monoclinic HfO2 (space group P21/c), complex of substitutional barium on the hafnium site and hydrogen at an interstitial site (Ba(Hf)–H(i)), total spin moment of 1 μB in the 0 charge state and 0 μB in the -1 charge state, with a metastable structure in the -1 charge state | r2SCAN (remark: one charge is never the lowest (negative U); such barriers missed their lab check, and real ones can be far lower) | classical electron capture barrier at charge 0 from the configuration coordinate diagram: 0.94 eV
GaN, complex of substitutional cadmium on the gallium site and substitutional zinc on the gallium site (Cd(Ga)–Zn(Ga)), total spin moment of 1 μB in the -1 charge state and 0 μB in the -2 charge state, with a metastable structure in the -2 charge state | r2SCAN (remark: the pair isn't bound at some charges; from an extrapolated curve; such barriers missed their lab check, and real ones can be far lower) | classical activation energy for hole capture at charge -2, from the CC diagram: 0.47 eV
monoclinic ZrO2 (space group P21/c), substitutional gold on the zirconium site (Au(Zr)), total spin moment of 1 μB in the -2 charge state and 0 μB in the -3 charge state, with a metastable structure in the -3 charge state | HSE06 (remark: the host also self-traps holes; from an extrapolated curve; such barriers missed their lab check, and real ones can be far lower) | classical activation energy for hole capture at charge -3, from the CC diagram: 1.36 eV
β-Ga2O3 (space group C2/m), substitutional gold on the gallium site (Au(Ga)), Ga site with O coordination number 6 and average bond distance 2.00 Å, supercell moment 1 μB for charge -1, 0 μB for charge -2 | DD-r2SCAN (remark: it has rearranged away from the named sites; one vibration describes it poorly; such barriers missed their lab check, and real ones can be far lower) | classical electron capture barrier at charge -1 from the configuration coordinate diagram: 0.22 eV | ΔEb for e⁻ capture (Marcus), initial charge state -1: 0.07 eV
wurtzite ZnO (space group P63mc), N on O's site next to a vacancy of Zn, net spin 1 μB at charge +2 and 2 μB at charge +1 | HISS (remark: one charge is never the lowest (negative U); the same atoms are lower as another defect; it has rearranged away from the named sites; the carrier changes its orbital on the way; one vibration describes it poorly; from an extrapolated curve; such barriers missed their lab check, and real ones can be far lower) | classical electron capture barrier at charge +2 from the configuration coordinate diagram: 1.61 eV | ΔEb for e⁻ capture (Marcus), initial charge state +2: 0.23 eV | classical activation energy for hole capture at charge +1, from the CC diagram: 0.04 eV | Marcus-theory energy barrier to hole capture, initial charge +1: 0.13 eV
bixbyite In2O3 (space group Ia-3), complex of substitutional molybdenum on the indium site and an indium vacancy defect (Mo(In)–Vac(In)), In sites: CN = 6 to O, d_avg = 2.19 Å, and CN = 6 to O, d_avg = 2.19 Å, M = 0 μB (q = +2), 1 μB (q = +1), metastable at q = +1 | r2SCAN (remark: one charge is never the lowest (negative U); from an extrapolated curve; such barriers missed their lab check, and real ones can be far lower) | classical electron capture barrier at charge +2 from the configuration coordinate diagram: 0.15 eV | ΔEb for e⁻ capture (Marcus), initial charge state +2: 0.14 eV
Si, silicon self-interstitial (Si(i)), spin state with total moment 0 μB for defect charge 0 and 1 μB for defect charge -1 | HISS (remark: such barriers missed their lab check, and real ones can be far lower) | classical electron capture barrier at charge 0 from the configuration coordinate diagram: 0.00 eV | ΔEb for e⁻ capture (Marcus), initial charge state 0: 0.00 eV
theta-Al2O3 (space group C2/m), vacancy of Al, on the Al site with 4 O neighbours at a mean 1.77 Å, net spin 2 μB at charge -1 and 1 μB at charge -2, in a metastable form at charge -1 | HISS (remark: from an extrapolated curve; such barriers missed their lab check, and real ones can be far lower) | classical electron capture barrier at charge -1 from the configuration coordinate diagram: 2.32 eV | classical activation energy for hole capture at charge -2, from the CC diagram: 0.08 eV
4H-SiC, complex of substitutional aluminum on the silicon site and a carbon vacancy defect (Al(Si)–Vac(C)), h site of C, k site of Si, net magnetization 0 μB in the +1 charge state and 1 μB in the 0 charge state, +1 charge state in a metastable structure | r2SCAN (remark: from an extrapolated curve; such barriers missed their lab check, and real ones can be far lower) | classical electron capture barrier at charge +1 from the configuration coordinate diagram: 0.46 eV
wurtzite AlN (space group P63mc), Sc on Al's site next to a vacancy of Al, net spin 2 μB at charge -1 and 1 μB at charge -2 | HISS (remark: from an extrapolated curve; such barriers missed their lab check, and real ones can be far lower) | classical electron capture barrier at charge -1 from the configuration coordinate diagram: 2.11 eV | classical activation energy for hole capture at charge -2, from the CC diagram: 1.28 eV
monoclinic ZnGaInO4 (space group P2/m), complex of antisite zinc on the gallium sublattice and a gallium vacancy defect (Zn(Ga)–Vac(Ga)), ordered-cation model, N↑ − N↓ equivalent to 3 μB at q = +1 and 2 μB at q = 0, q = +1 not in its lowest-energy configuration but a metastable one | r2SCAN (remark: the same atoms are lower as another defect; one charge would lose its carrier to a band; one vibration describes it poorly; such barriers missed their lab check, and real ones can be far lower) | classical electron capture barrier at charge +1 from the configuration coordinate diagram: 1.86 eV
cubic Cu2O (space group Pn-3m), substitutional magnesium on the copper site (Mg(Cu)), total spin moment of 1 μB in the 0 charge state and 0 μB in the -1 charge state, with a metastable structure in the 0 charge state | HISS (remark: from an extrapolated curve; such barriers missed their lab check, and real ones can be far lower) | classical electron capture barrier at charge 0 from the configuration coordinate diagram: 0.20 eV